monoclinic Sc₂S₃ [C2/m, No. 12], -1.5% uniaxial deformation along [010]; GGA-PBEsol (remark: without LO-TO splitting); highest optical phonon frequency at Γ: 374 cm-1
C15 NbCr₂ [Fd-3m, No. 227]; r²SCAN (remark: without LO-TO splitting); highest optical phonon frequency at Γ: 408 cm-1
orthorhombic IrAsTe [Pmn2₁, No. 31], -2% biaxial strain parallel to (100); GGA-PBEsol (remark: without LO-TO splitting); highest optical phonon frequency at Γ: 286 cm-1
orthorhombic Sc₃InGa₂N₆ [Pmmm, No. 47]; GGA-PBEsol (remark: without LO-TO splitting); highest optical phonon frequency at Γ: 659 cm-1